Computed values

Task: estimate the hybrid DFT (HSE06) result for intermetallic Fe<sub>4</sub>Co<sub>3</sub>Pd(100) in #139 (9.6 Å slab).
Answer: WF 4.54 eV

Q: What does DFT (r2SCAN) give for intermetallic ScZr<sub>2</sub>Co(100) in #62 (9.2 Å slab)?
A: The WF is 3.50 eV.

Q: What does DFT (r2SCAN) give for the (110) surface of Sc5Bi4Te in I4/m (13.2 Å film)?
A: The WF is 3.86 eV.

Q: What does HSE12 give for a (110) film of Sc2PdCu2 (about 12 Å thick (on the ordered crystal's own axes), with Ni for the outermost Cu)?
A: The WF is 3.45 eV.

Task: estimate the DFT (r2SCAN) result for CuIn<sub>2</sub>PSe<sub>2</sub>(100) in #119 (6.2 Å slab).
Answer: WF 4.55 eV

Task: estimate the r²SCAN+rVV10 result for intermetallic Hf<sub>3</sub>Rh<sub>2</sub>NiGa<sub>3</sub>(10-10) in #189 (12.3 Å slab).
Answer: WF 4.10 eV

Q: What does DFT (r2SCAN) give for intermetallic Sc<sub>4</sub>Ir<sub>3</sub>Ag(11-20) in #166 (4.6 Å slab)?
A: The WF is 3.67 eV.

Q: What does DFT (r2SCAN) give for Sr<sub>8</sub>N<sub>4</sub>O(001) in #216 (5.4 Å slab)?
A: The WF is 2.51 eV.

Q: What does DFT (r2SCAN) give for intermetallic LaZnAl(110) in #62 (7.9 Å slab)?
A: The WF is 3.04 eV.

Q: What does BEEF-vdW give for the (10-11) surface of Pd4Ag in R-3m (7.1 Å film)?
A: The WF is 5.09 eV.

Task: estimate the DFT (LDA) result for the (010) facet of UFeSi (uranium iron silicide) in #62 (3.8 Å slab).
Answer: WF 4.46 eV

Task: estimate the DFT-PBEsol result for the (100) surface of Au7CuAl2 in I4/mmm (4.1 Å film) (remark: doubtful).
Answer: WF 4.86 eV

Q: What does HISS give for intermetallic Pt<sub>2</sub>Pd<sub>2</sub>Ni<sub>5</sub>(100) in #12 (15.6 Å slab)?
A: The WF is 4.49 eV.

Task: estimate the DFT (r2SCAN) result for the (100) facet of Ti<sub>3</sub>B<sub>4</sub> (titanium boride) in #71 (6.0 Å slab).
Answer: WF 4.02 eV

Task: estimate the r²SCAN+D3(BJ)+SOC result for intermetallic Ag<sub>3</sub>In(10-10) in #194 (10.2 Å slab).
Answer: WF 4.29 eV

Q: What does hybrid DFT (HSE06) give for the (100) facet of YbCuAs<sub>2</sub> (ytterbium copper arsenide) in #129 (5.8 Å slab) (remark: doubtful)?
A: The WF is 4.68 eV.

Q: What does r²SCAN+D3(BJ) give for intermetallic Ti<sub>2</sub>Cu<sub>3</sub>Al(10-10) in #194 (12.8 Å slab)?
A: The WF is 3.96 eV.

Q: What does HISS give for the (11-20) facet of ZrTa<sub>2</sub>NbN<sub>4</sub> (zirconium tantalum niobium nitride) in #187 (7.5 Å slab)?
A: The WF is 4.08 eV.

Task: estimate the DFT (r2SCAN) result for intermetallic Ti<sub>3</sub>Ir<sub>2</sub>NiGa<sub>3</sub>(10-10) in #189 (18.4 Å slab).
Answer: WF 4.32 eV

Task: estimate the r²SCAN+D4 result for intermetallic Ag<sub>5</sub>Al(010) in #65 (6.0 Å slab) (remark: doubtful).
Answer: WF 4.29 eV

Task: estimate the hybrid DFT (HSE06) result for intermetallic Pd<sub>3</sub>Cu<sub>7</sub>(100) in #12 (6.4 Å slab) (remark: doubtful).
Answer: WF 4.28 eV

Q: What does HSEsol give for the (11-20) facet of KIrS<sub>2</sub> (potassium iridium sulfide) in #166 (5.6 Å slab)?
A: The WF is 3.85 eV.

Q: What does hybrid DFT (HSE06) give for the (100) surface of NbIr in Pmma (20.5 Å film)?
A: The WF is 4.30 eV.

Q: What does r²SCAN+rVV10 give for intermetallic Co<sub>3</sub>Cu<sub>4</sub>(11-20) in #160 (3.7 Å slab)?
A: The WF is 4.47 eV.

Task: estimate the DFT-PBEsol result for the (001) surface of TaIr in Pmma (14.4 Å film).
Answer: WF 4.65 eV

Q: What does N12 give for intermetallic CaAuBi<sub>2</sub>(100) in #139 (11.7 Å slab)?
A: The WF is 3.51 eV.

Q: What does BLYP give for intermetallic Zn<sub>2</sub>Ga<sub>2</sub>Al<sub>3</sub>(100) in #12 (5.7 Å slab)?
A: The WF is 3.66 eV.

Q: What does DFT (LDA) give for intermetallic AuInSn<sub>2</sub>(11-20) in #160 (6.5 Å slab) (remark: doubtful)?
A: The WF is 4.18 eV.

Task: estimate the optB88-vdW result for the (10-10) surface of Hf6GaP2 in P-62m (6.2 Å film).
Answer: WF 3.99 eV

Q: What does r²SCAN+D3(BJ)-ATM give for intermetallic Ba<sub>4</sub>SrAu(010) in #11 (4.2 Å slab)?
A: The WF is 2.19 eV.

Task: estimate the DFT (r2SCAN) result for the (010) facet of Co<sub>2</sub>Hf<sub>3</sub>Ge<sub>4</sub> (cobalt hafnium germanide) in #12 (4.0 Å slab).
Answer: WF 4.55 eV

Q: What does DFT-PBEsol give for a film with its surfaces parallel to the (010) planes of Ti<sub>3</sub>V<sub>2</sub>C<sub>5</sub> (titanium vanadium carbide) (~8 Å thick, outermost Ti replaced by Ta)?
A: The WF is 3.81 eV.